{"formula": "aqueous cleavage of the B-O bond of [B(OH)2F-OSiH3]⁻ (a cluster model of borosilicate glass) by water", "case": "3 further explicit waters, in pure water, dissociative path", "xc": "DLPNO-CCSD(T)/CBS//B3LYP-D4 plus ωB97M-V/SMD solvation", "remark": "this method missed its lab check", "Gibbs energy barrier at 25 °C (largest rise from the reactants or any minimum reached first) [kJ/mol]": 67.9, "log10 of the Eyring rate per bond in s⁻¹ (25 °C, in pure water)": 0.9}
{"formula": "aqueous Y-O scission with HF as the etching species (YCl2(H2O)-OY(OH)2(H2O) cluster for Y2O3)", "case": "3 extra explicit H2O, [etchant] = 1 M, incoming ligand coordinates to the metal first", "xc": "r²SCAN-D4/SMD//B3LYP-D4", "remark": "this method missed its lab check; the metal has fewer neighbors than in many solids, so may react far more easily than its film; the metal may hold too few waters; ωB97M-V's barriers on metals are below measured ones; forms with a further bridge, which can be much lower, were left out", "Gibbs energy barrier at 25 °C (largest rise from the reactants or any minimum reached first) [kJ/mol]": 38.6, "log10 of the Eyring rate per bond in s⁻¹ (25 °C, 1 mol/L of etchant)": 6.0}
{"formula": "B-O bond breaking by aqueous H3PO4 etchant in a B(OH)2-OSi(OH)3 cluster model of BSG (borosilicate glass)", "case": "with 3 extra explicit water molecules and 1 M etchant, via an associative route", "xc": "r²SCAN-D4/SMD//B3LYP-D4", "remark": "this method missed its lab check", "Gibbs energy barrier at 25 °C (largest rise from the reactants or any minimum reached first) [kJ/mol]": 40.7, "log10 of the Eyring rate per bond in s⁻¹ (25 °C, 1 mol/L of etchant)": 5.7}
{"formula": "Si-O hydrolysis of Si(OH)3-OSn(OH)3(aq) by H2O (Sn silicate cluster)", "case": "associative mechanism in pure water, 3 extra explicit H2O, alternative to the lowest-energy path found", "xc": "r²SCAN-D4/SMD//B3LYP-D4", "remark": "this method missed its lab check; the metal has fewer neighbors than in many solids, so may react far more easily than its film; the metal may hold too few waters; forms with a further bridge, which can be much lower, were left out", "Gibbs energy barrier at 25 °C (largest rise from the reactants or any minimum reached first) [kJ/mol]": 61.6}
{"formula": "aqueous cleavage of the Si-C bond of Si(OH)3-C2H5 (a cluster model of a low-k film, as made or after a plasma) by OH⁻", "case": "with 3 extra explicit water molecules and 1 M etchant, via an associative route", "xc": "PBE0-D3(BJ)/SMD//B3LYP-D4", "remark": "this method missed its lab check", "Gibbs energy barrier at 25 °C (largest rise from the reactants or any minimum reached first) [kJ/mol]": 139.9, "log10 of the Eyring rate per bond in s⁻¹ (25 °C, 1 mol/L of etchant)": -11.7}
{"formula": "hydrolysis of the B-O bond in BF2-OSi(OH)3 (a borosilicate glass cluster model) by water in aqueous solution", "case": "microsolvated by 3 additional waters, in pure water, associative channel", "xc": "ωB97M-V/C-PCM//B3LYP-D4", "remark": "this method missed its lab check", "Gibbs energy barrier at 25 °C (largest rise from the reactants or any minimum reached first) [kJ/mol]": 37.7, "log10 of the Eyring rate per bond in s⁻¹ (25 °C, in pure water)": 6.2}
{"formula": "the aqueous cleavage of the B-O bond of BF2-OSi(OH)3 (a cluster model of borosilicate glass) by OH⁻", "case": "3 further explicit waters, etchant at 1 mol/L, an alternative to the lowest path found, associative path", "xc": "LC-ωPBE-D3(BJ)/SMD//B3LYP-D4", "remark": "this method missed its lab check; rough, as a constrained structure stands in for a saddle", "Gibbs energy barrier at 25 °C (largest rise from the reactants or any minimum reached first) [kJ/mol]": 97.8}
{"formula": "Al–N bond rupture by aqueous HCl attack on the [Al(OH)3–NH2]⁻ cluster used to model AlN in alkali", "case": "explicit solvation by 3 extra waters, 1 molar etchant in preassociated form, bond from metal to entering group formed first", "xc": "ωB97M-V/SMD//B3LYP-D4", "remark": "this method missed its lab check; the metal has fewer neighbors than in many solids, so may react far more easily than its film; the metal may hold too few waters; ωB97M-V's barriers on metals are below measured ones", "Gibbs energy barrier at 25 °C (largest rise from the reactants or any minimum reached first) [kJ/mol]": 39.6, "log10 of the Eyring rate per bond in s⁻¹ (25 °C, 1 mol/L of preassociated etchant)": 5.9}
{"formula": "aqueous-phase water attack that cleaves the Si-C bond of a low-k carbon-doped oxide model (the Si(CH3)2(OH)-CH3 cluster)", "case": "3 additional explicit water molecules, pure water, direct pathway without an adduct, not the lowest path found", "xc": "DLPNO-CCSD(T)/CBS//B3LYP-D4 plus ωB97M-V/SMD solvation", "remark": "this method missed its lab check", "Gibbs energy barrier at 25 °C (largest rise from the reactants or any minimum reached first) [kJ/mol]": 221.8}
{"formula": "aqueous cleavage of the Si-O bond of Si(OH)2-O in the ring Si(OH)2O(SiH2O) (a cluster model of strained SiO2) by HF with H3O⁺", "case": "microsolvated by 3 additional H2O, c(preassociated etchant) = 1 mol/L, competing associative path, not the lowest path found", "xc": "PBE0-D3(BJ)/SMD//B3LYP-D4", "remark": "this method missed its lab check; a structure keeps a stray imaginary mode", "Gibbs energy barrier at 25 °C (largest rise from the reactants or any minimum reached first) [kJ/mol]": 39.0}
{"formula": "aqueous oxidation of the Si-Si bond of SiH3-SiH3 (a cluster model of silicon) by H2O2 with NH3", "case": "nonconcerted oxidation, 3 additional explicit H₂O, 1 M preformed etchant complex", "xc": "ωB97M-V/SMD//B3LYP-D4", "remark": "this method missed its lab check", "Gibbs energy barrier at 25 °C (largest rise from the reactants or any minimum reached first) [kJ/mol]": 86.2, "log10 of the Eyring rate per bond in s⁻¹ (25 °C, 1 mol/L of preassociated etchant)": -2.3}
{"formula": "splitting of the Zn(OH)(H2O)2-OIn(OH)2(H2O) cluster at its Zn-O linkage by HF2⁻ in aqueous medium (model for IGZO, ITO and other In, Ga, Zn or Sn oxides)", "case": "3 extra explicit H2O, [etchant] = 1 M, incoming ligand coordinates to the metal first", "xc": "r²SCAN-D4/SMD//B3LYP-D4", "remark": "this method missed its lab check; the metal has fewer neighbors than in many solids, so may react far more easily than its film; the metal may hold too few waters; ωB97M-V's barriers on metals are below measured ones; forms with a further bridge, which can be much lower, were left out", "Gibbs energy barrier at 25 °C (largest rise from the reactants or any minimum reached first) [kJ/mol]": 38.6, "log10 of the Eyring rate per bond in s⁻¹ (25 °C, 1 mol/L of etchant)": 6.0}